According to PBEsol, Y4P3Bi [Pm-3m] has a reflectivity at 589 nm of 37.59 %, a n(589 nm) of 3.145, an extinction coefficient k at 589 nm of 1.724, a n(193 nm) of 1.586 and an extinction coefficient k at 193 nm of 2.160.

According to r2SCAN+D3(BJ), Ta3SBr7 [Cm] (under uniaxial strain of -3% in the [010] direction) has a reflectivity at 589 nm of 23.20 %, a n(589 nm) of 2.856, an extinction coefficient k at 589 nm of 0.077, a n(193 nm) of 2.594 and an extinction coefficient k at 193 nm of 1.172.

According to MS2, 1T-TiSe2 (under uniaxial strain of -1.5% in the [1-100] direction) has a reflectivity at 589 nm of 37.30 %, a n(589 nm) of 2.058, an extinction coefficient k at 589 nm of 1.944, a n(193 nm) of 1.118 and an extinction coefficient k at 193 nm of 1.593. In the lab, unstrained TiSe2 (P-3m1) shows a refractive index of 5.92.

According to vdW-DF2, Pb3Cd3S2Te4 [P4mm] has a reflectivity at 589 nm of 57.52 %, a n(589 nm) of 4.516, an extinction coefficient k at 589 nm of 3.477, a n(193 nm) of 1.224 and an extinction coefficient k at 193 nm of 1.492.

According to PBEsol, ZrRuSi [P-62m] has a reflectivity at 589 nm of 56.16 %, a n(589 nm) of 4.187, an extinction coefficient k at 589 nm of 3.361, a n(193 nm) of 1.972 and an extinction coefficient k at 193 nm of 1.846.

At the PBEsol level, In3AlP2Sb2 [P3m1] (+0.5% biaxial strain in the (10-10) plane) shows a reflectivity at 589 nm of 41.07 %, a n(589 nm) of 4.351, an extinction coefficient k at 589 nm of 0.950, a n(193 nm) of 0.884 and an extinction coefficient k at 193 nm of 2.314.

At the OFR2 level, Ru2BiO6 [P-31m] (+3% biaxial strain in the (0001) plane, other dimensions held) shows a reflectivity at 589 nm of 26.09 %, a n(589 nm) of 2.778, an extinction coefficient k at 589 nm of 0.872, a n(193 nm) of 1.959 and an extinction coefficient k at 193 nm of 1.689.

At the r2SCAN level, TiPdSi [P4/nmm] shows a reflectivity at 589 nm of 55.01 %, a n(589 nm) of 2.562, an extinction coefficient k at 589 nm of 3.177, a n(193 nm) of 1.632 and an extinction coefficient k at 193 nm of 2.079.

At the AM05 level, Cr4Mo3 [C2/m] (biaxial ε_∥ = +2.25%, (001) plane) shows a reflectivity at 589 nm of 65.92 %, a n(589 nm) of 3.871, an extinction coefficient k at 589 nm of 4.660, a n(193 nm) of 0.722 and an extinction coefficient k at 193 nm of 2.751.

According to PBEsol, Hf2IrRhPd2Ga2 [P-4m2] (on the lattice of Hf2IrRhCo2Ga2) has a reflectivity at 589 nm of 42.06 %, a n(589 nm) of 2.537, an extinction coefficient k at 589 nm of 2.237, a n(193 nm) of 1.795 and an extinction coefficient k at 193 nm of 2.437.

At the TM level, MgCu3 [Pmmn] shows a reflectivity at 589 nm of 80.95 %, an extinction coefficient k at 589 nm of 3.946, a n(193 nm) of 0.904 and an extinction coefficient k at 193 nm of 1.513.

According to r2SCAN, Ti2TaAl3 [Cmmm] has a reflectivity at 589 nm of 50.63 %, a n(589 nm) of 2.893, an extinction coefficient k at 589 nm of 2.878, a n(193 nm) of 2.194 and an extinction coefficient k at 193 nm of 2.455.

According to PBEsol, Ru2AgCu5 [P3m1] (-3% uniaxial strain along [0001]) has a reflectivity at 589 nm of 66.31 %, a n(589 nm) of 2.478, an extinction coefficient k at 589 nm of 4.162, a n(193 nm) of 1.118 and an extinction coefficient k at 193 nm of 1.863.

According to r2SCAN, Ta4Mo3 [I4/mmm] (under uniaxial strain of -1% in the [100] direction) has a reflectivity at 589 nm of 53.97 %, a n(589 nm) of 3.370, an extinction coefficient k at 589 nm of 3.192, a n(193 nm) of 1.221 and an extinction coefficient k at 193 nm of 3.350.

At the PBEsol level, HfZr2GeO8 [I4/mmm] shows a reflectivity at 589 nm of 17.87 %, a n(589 nm) of 2.432, an extinction coefficient k at 589 nm of 0.258, a n(193 nm) of 2.942 and an extinction coefficient k at 193 nm of 0.822.

At the MS-B86bl level, Ti2NbMn3 [P4/mmm] (under uniaxial strain of -2.25% in the [001] direction) shows a reflectivity at 589 nm of 56.84 %, a n(589 nm) of 5.120, an extinction coefficient k at 589 nm of 3.162, a n(193 nm) of 0.729 and an extinction coefficient k at 193 nm of 2.624.

At the PBEsol level, PtCo8 [I4/mmm] shows a reflectivity at 589 nm of 67.90 %, a n(589 nm) of 2.926, an extinction coefficient k at 589 nm of 4.588, a n(193 nm) of 1.263 and an extinction coefficient k at 193 nm of 1.941.

According to N12, ScNiAl2 [Cmcm] (+3.6% strain along [100], no Poisson relaxation) has a reflectivity at 589 nm of 54.65 %, a n(589 nm) of 2.879, an extinction coefficient k at 589 nm of 3.216, a n(193 nm) of 0.978 and an extinction coefficient k at 193 nm of 2.383.

According to r2SCAN, Cs3CrO8 [I-42m] has a reflectivity at 589 nm of 11.38 %, a n(589 nm) of 2.018, an extinction coefficient k at 589 nm of 0.001, a n(193 nm) of 1.640 and an extinction coefficient k at 193 nm of 0.191.

At the evGW0@r2SCAN level, TlSbF8 [Amm2] shows a reflectivity at 589 nm of 4.071 %, a n(589 nm) of 1.506, an extinction coefficient k at 589 nm of 0.000, a n(193 nm) of 1.667 and an extinction coefficient k at 193 nm of 0.142.

According to r2SCAN, Sn3S2SeTe3 [R3] has a reflectivity at 589 nm of 36.46 %, a n(589 nm) of 3.352, an extinction coefficient k at 589 nm of 1.470, a n(193 nm) of 1.240 and an extinction coefficient k at 193 nm of 2.413.

According to r2SCAN, AgCu2GaS4 [Pmn2_1] (-3% strain along [001], no Poisson relaxation) has a reflectivity at 589 nm of 3.356 %, a n(589 nm) of 1.184, an extinction coefficient k at 589 nm of 0.361, a n(193 nm) of 2.239 and an extinction coefficient k at 193 nm of 1.424.

At the LDA level, YCuO3 [R-3c] shows a reflectivity at 589 nm of 36.41 %, a n(589 nm) of 1.894, an extinction coefficient k at 589 nm of 1.881, a n(193 nm) of 2.610 and an extinction coefficient k at 193 nm of 1.125.

According to r2SCAN, PrMo2Si2C [P4/mmm] has a reflectivity at 589 nm of 52.46 %, a n(589 nm) of 3.140, an extinction coefficient k at 589 nm of 3.046, a n(193 nm) of 1.849 and an extinction coefficient k at 193 nm of 2.261.

According to PBEsol, Hf3NbC2Si2 [P-3m1] (P-3m1-ordered, unlike-pair fraction 0%) has a reflectivity at 589 nm of 48.46 %, a n(589 nm) of 3.309, an extinction coefficient k at 589 nm of 2.667, a n(193 nm) of 1.967 and an extinction coefficient k at 193 nm of 2.174.

According to r2SCAN+D3(BJ), 3R-NbS2 [R3m] (at 1 GPa) has a reflectivity at 589 nm of 25.72 %, a n(589 nm) of 3.026, an extinction coefficient k at 589 nm of 0.297, a n(193 nm) of 1.947 and an extinction coefficient k at 193 nm of 2.216.

At the r2SCAN level, BaLuCuAlO5 [P4mm] (in the BaLuCuFeO5 lattice) shows a reflectivity at 589 nm of 6.634 %, a n(589 nm) of 1.678, an extinction coefficient k at 589 nm of 0.131, a n(193 nm) of 2.316 and an extinction coefficient k at 193 nm of 0.486.

At the SCAN level, Cr3Ge [Pm-3n] shows a reflectivity at 589 nm of 66.95 %, a n(589 nm) of 4.391, an extinction coefficient k at 589 nm of 4.908, a n(193 nm) of 1.755 and an extinction coefficient k at 193 nm of 2.033.

At the r2SCAN level, Hf3GeO [Cmcm] (under uniaxial strain of +2.4% in the [100] direction) shows a reflectivity at 589 nm of 50.15 %, a n(589 nm) of 3.116, a n(193 nm) of 1.882 and an extinction coefficient k at 193 nm of 1.855.

At the r2SCAN level, CoNiC2 [Pm] shows a reflectivity at 589 nm of 57.12 %, a n(589 nm) of 2.714, an extinction coefficient k at 589 nm of 3.394, a n(193 nm) of 2.219 and an extinction coefficient k at 193 nm of 1.593.

At the PBEsol level, ZnN [F-43m] shows a reflectivity at 589 nm of 87.69 %, a n(589 nm) of 0.351, an extinction coefficient k at 589 nm of 3.097, a n(193 nm) of 2.242 and an extinction coefficient k at 193 nm of 0.468.

At the TASK level, Ga2Al4As3Bi3 [P3m1] shows a reflectivity at 589 nm of 31.86 %, a n(589 nm) of 3.547, an extinction coefficient k at 589 nm of 0.379, a n(193 nm) of 1.468 and an extinction coefficient k at 193 nm of 2.479.